Calculated properties

optB88-vdW//r2SCAN+rVV10 predicts that dicarbonyl(methylcyclopentadienyl)(nitrosyl)molybdenum adsorbed on a full inhibitor layer of acetic acid (bound by AcOH → C2H3O* + O* + ½ H2; 3.9 per nm²), less one molecule per cell, on Mo(110) (clean surface) (1.54 nm² cell) (remark: not checked against measurements) has a ΔE_ads for the molecularly adsorbed state (negative = stable) of -2.35 eV.
r²SCAN predicts that an O atom (bonded to 2 In and 2 Ga; 2.67 Å from the defect) at interstitial H (charge -1; as H on metal; nearest metals In at 1.7 Å, Ga at 2.3 Å, In at 3.0 Å, Ga at 3.2 Å and Ga at 3.2 Å) in non-crystalline In-Ga oxide of metal composition In:Ga = 3:1 (remark: not checked against measurements; a learned potential made the glass; the structure isn't a minimum in HSE06; usually not the lowest form at this charge; includes a lasting rearrangement of the glass; without the cell's charged background, about 0.2 eV higher per unit of positive charge; with the core hole its sign may differ) has an initial-state oxygen 1s core-electron binding energy minus its mean value in the film without defects of 0.67 eV and an initial-state ΔBE(O 1s) vs. the same atom without the defect of 0.01 eV.